Simulation summary

Formula & Symmetry & Theory & Formation energy per atom [eV/atom] \\
\hline
C$_{17}$H$_{13}$ClCuN$_2$O$_6$ & P$\bar{1}$, triclinic & r2SCAN+rVV10 & -0.1 \\